First-principles data

[LDA] orthorhombic TiGeSi (010) (Fdd2, #43), film 6.4 angstroms in thickness: calculated VBM–CBM gap = 0.00 eV